First-principles data

Compound, Space group, System, Method, Surface energy σ [J/m^2]
tetragonal LiGaGe2N4, I-42m, (112) facet, r2SCAN, 2.22